V5Pd (P4/mmm) was studied in OFR2, where its formation energy equals -0.1 eV/atom.

IrRhCo8 (P2/m) (1 + 1 superlattice) was studied in DFT-PBEsol, where its formation energy equals 0.1 eV/atom.